Task: estimate the PET-OMat-S (machine-learned potential) result for PbNi3S4 [Pmmm].
Answer: formation energy -0.26 eV/atom

Task: estimate the PET-MAD-S 1.6 (machine-learned potential) result for AgCu2Sn [R-3m].
Answer: formation energy 0.15 eV/atom

Q: What does SevenNet-0 (machine-learned potential) give for SnO2 [P6222]?
A: The formation energy is -1.28 eV/atom.
In the lab, SnO2 (tetragonal, P42/mnm) shows a formation enthalpy of -1.995 eV/atom (298.15 K).

Task: estimate the SCAN result for GeBiSb3Se7 [P3m1] (remark: doubtful: it includes the strain energy of another functional's geometry).
Answer: formation energy -0.24 eV/atom

Task: estimate the SevenNet-l3i5 (machine-learned potential) result for Co2PtNi [P4/mmm].
Answer: formation energy -0.09 eV/atom

Q: What does PBE give for BaFe12B6 [R-3m]?
A: The formation energy is -0.17 eV/atom.

Q: What does PBE give for BaZrCo2Zn8 [P-6m2] (FM)?
A: The formation energy is -0.04 eV/atom.

Q: What does PET-OMat-S (machine-learned potential) give for MnFeGe2 [P6/mmm]?
A: The formation energy is -0.15 eV/atom.

Q: What does PBE give for Cr6BPb5C [Amm2]?
A: The formation energy is 0.41 eV/atom.

Task: estimate the MACE-MPA-0 (machine-learned potential) result for MnFeNi [Fmm2].
Answer: formation energy 0.02 eV/atom

Q: What does PET-OMat-S (machine-learned potential) give for AgAuCl2 [R-3m] (remark: doubtful: it relaxed to a cell whose proportions differ from the given one's by over 8%)?
A: The formation energy is -0.24 eV/atom.

Q: What does r²SCAN give for Au2In6Sn [P-3m1] (P3m1 ordered phase, 17% dissimilar pairs)?
A: The formation energy is -0.20 eV/atom.

Q: What does PBE give for Ge2ZrHfO6 [Amm2]?
A: The formation energy is -2.39 eV/atom.

Task: estimate the RPBE result for Ga5AlPSb5 [Cm].
Answer: formation energy -0.20 eV/atom

Task: estimate the PBE result for Hf3Si3N8 [R-3m] (remark: doubtful: it includes the strain energy of another functional's geometry).
Answer: formation energy -1.11 eV/atom

Task: estimate the PBEsol result for HfO2 [P42/nmc].
Answer: formation energy -3.63 eV/atom
As measured, HfO2 (phase not stated) has a formation enthalpy of -271 kcal/mol, or -3.92 eV/atom (298 K).